First-principles data

We ran DFT (PBEsol) on trigonal Ca2PdPtO6 in No. 149 (remark: doubtful) and found that its effective mass of electrons is 1.67 m0.
When a two-dimensional structure of orthorhombic ordered MoS0.5Te1.5 in No. 31 (N = 2 layers) is calculated with r2SCAN+rVV10, the effective mass of electrons is 0.61 m0.
We ran HSEsol on SrScCuTe3 in P21/m and found that its effective mass of electrons is 0.45 m0.
When orthorhombic In2Al2PSb2As in No. 35 is calculated with DFT (PBEsol) (remark: doubtful: the gap is so narrow that the bands may be inverted), the effective mass of electrons is 0.05 m0.
When a two-dimensional structure of orthorhombic InGaSe3 in No. 36 (1-layer) is calculated with r2SCAN+rVV10, the effective mass of electrons is 0.27 m0.
We ran DFT (r2SCAN) on monoclinic B3AlNAsP2 in No. 6 and found that its effective mass of electrons is 0.39 m0.
We ran rev-vdW-DF2 on rhombohedral SiSbSe3 in No. 148 and found that its effective mass of electrons is 0.13 m0.
When tetragonal Cs2PbF2Cl2 in No. 139 is calculated with DFT (PBEsol), the effective mass of electrons is 0.55 m0.
We ran MS1 on monoclinic Ba4Ca5Se3Te6 in No. 5 (remark: doubtful) and found that its effective mass of electrons is 0.40 m0.
When tetragonal Cs2InBr4Cl in No. 107 is calculated with DFT (r2SCAN), the effective mass of electrons is 0.57 m0.
We ran DFT (PBEsol) on orthorhombic Ca2GeS4 in No. 70 and found that its effective mass of electrons is 0.56 m0.
When trigonal CsGeSbBr6 in No. 149 is calculated with DFT (r2SCAN), the effective mass of electrons is 0.71 m0.
When triclinic Cu4Zn2Si2TeSe7 in No. 1 is calculated with DFT (PBEsol) (remark: doubtful: the gap is so narrow that the bands may be inverted), the effective mass of electrons is 0.07 m0.
We ran DFT (LDA) on monoclinic Be3SeS2 in No. 12 and found that its effective mass of electrons is 0.52 m0.
We ran HSEsol on monoclinic Ba2CN2Br2 in No. 12 and found that its effective mass of electrons is 0.42 m0.
We ran r2SCAN+D3(BJ) on orthorhombic Zr4N4BrClI2 in No. 42 and found that its effective mass of electrons is 0.48 m0.